- OH-covered am-InGaZnO4 in a rearranged geometry, with 1.7 × 10¹⁴ OH/cm² replaced by F, lateral cell area of 1.16 nm²: r2SCAN+rVV10 (remark: from a provisional projection; one patch of a glass that a learned potential made) initial mean ICOHP of intact Ga–O backbonds, surface Ga later bonded to 1 added F -6.12 eV, ICOHP_avg,after of retained Ga–O back bonds for surface Ga coordinated by 1 added F -6.24 eV
- hydroxylated α-phase Al2O3(0001) with 15.3 bridging OH per nm², after replacing 10.2 OH per nm² with Cl, lateral cell area of 1.37 nm²: r2SCAN+rVV10 (remark: a rebuilt layer, which a real surface needn't reach; from a provisional projection) initial mean ICOHP of intact Al–O backbonds, surface Al later bonded to 1 added Cl -4.85 eV, ICOHP_avg,after of retained Al–O back bonds for surface Al coordinated by 1 added Cl -5.16 eV
- α-cristobalite SiO2(101) with 4.9 single silanols per nm², in which 2.5 OH per nm² have been replaced by F, lateral cell area of 1.63 nm²: r2SCAN+rVV10 (remark: from a provisional projection) initial mean ICOHP of intact Si–O backbonds, surface Si later bonded to 1 added F -8.98 eV, ICOHP_avg,after of retained Si–O back bonds for surface Si coordinated by 1 added F -9.11 eV
- surface obtained by adsorbing 7.5 HF per nm² on bare a-HfO2, lateral cell area of 1.20 nm²: r2SCAN+rVV10 (remark: a rebuilt layer, which a real surface needn't reach; from a provisional projection; one patch of a glass that a learned potential made) pre-modification ⟨ICOHP(Hf–O)⟩ over unbroken backbonds of outward-displaced surface Hf coordinated by 4 added F -6.46 eV, bond-averaged ICOHP after modification between a lifted surface Hf bound to 4 added F and the O neighbours to which it is still back-bonded -3.69 eV
- HBr-treated TiO2 anatase (101) (bare before treatment, 0.9 HBr/nm² adsorbed), lateral cell area of 1.16 nm²: r2SCAN+rVV10 (remark: from a provisional projection) initial mean ICOHP of intact Ti–O backbonds, surface Ti later bonded to 1 added Br -4.78 eV, ICOHP_avg,after of retained Ti–O back bonds for surface Ti coordinated by 1 added Br -3.98 eV
- rearranged, otherwise clean β-Ga2O3(010) slab with HF adsorbed at an areal density of 10.2 nm⁻², lateral cell area of 1.37 nm²: r2SCAN+rVV10 (remark: a rebuilt layer, which a real surface needn't reach; from a provisional projection) initial mean ICOHP of intact Ga–O backbonds, surface Ga later bonded to 1 added F -5.11 eV, ICOHP_avg,after of retained Ga–O back bonds for surface Ga coordinated by 1 added F -4.95 eV
- originally adsorbate-free (111) facet of bixbyite In2O3 after an uptake of 0.6 HF per nm², lateral cell area of 1.78 nm²: r2SCAN+rVV10 (remark: from a provisional projection) initial mean ICOHP of intact In–O backbonds, surface In later bonded to 1 added F -3.83 eV, ICOHP_avg,after of retained In–O back bonds for surface In coordinated by 1 added F -3.47 eV
- TiN(111), with a full layer of O in the places of the next N, after adsorbing 6.5 F per nm², lateral cell area of 0.93 nm²: r2SCAN+rVV10 (remark: a rebuilt layer, which a real surface needn't reach; from a provisional projection) pre-modification ⟨ICOHP(Ti–O)⟩ over unbroken backbonds of outward-displaced surface Ti coordinated by 3 added F -4.21 eV, bond-averaged ICOHP after modification between a lifted surface Ti bound to 3 added F and the O neighbours to which it is still back-bonded -3.43 eV